DFT results

crystal & symmetry & case & method & remark & result \\
\hline
Ru2Al3 & I4/mmm & niobium diffusion via vacancies, Al-substitutional, in a pair with V_Al, rich limits at Δμi = 0 or zero vacancy formation energy, whichever is reached first, without other compounds & RPBE on r2SCAN geometries & the same calculation in r2SCAN missed its lab check; a lower, disordered structure isn't counted; an upper bound; diffusion in real samples may be far faster & activation energy of diffusion with equilibrium vacancies, Ru-rich 2.79 eV; activation energy of diffusion with equilibrium vacancies, Al-rich 3.91 eV \\
HfC (hafnium monocarbide) & Fm-3m & chromium diffusion via vacancies, Hf-substitutional, in a pair with V_Hf, rich limits at Δμi = 0 or zero vacancy formation energy, whichever is reached first, without other compounds & RPBE on r2SCAN geometries & the same calculation in r2SCAN missed its lab check; a lower path may be missing; diffusion in real samples may be far faster & activation energy of diffusion with equilibrium vacancies, Hf-rich 11.12 eV; activation energy of diffusion with equilibrium vacancies, C-rich 10.00 eV \\
V2N & P-31m & Hf migration by the vacancy mechanism, on V's site, paired with a vacancy of V, rich limits set by the pure elements or spontaneous vacancies, ignoring other compounds & r²SCAN & this method missed its lab check; diffusion in real samples may be far faster & activation energy of diffusion with equilibrium vacancies, V-rich 5.14 eV; activation energy of diffusion with equilibrium vacancies, N-rich 3.50 eV \\
TaN (tantalum mononitride) & P-62m & silicon diffusion via vacancies, Ta-substitutional, in a pair with V_Ta, rich limits at Δμi = 0 or zero vacancy formation energy, whichever is reached first, without other compounds & PBEsol on r2SCAN geometries & the same calculation in r2SCAN missed its lab check; may not be converged with the cell's size; diffusion in real samples may be far faster & activation energy of diffusion with equilibrium vacancies, Ta-rich 6.79 eV; activation energy of diffusion with equilibrium vacancies, N-rich 4.10 eV \\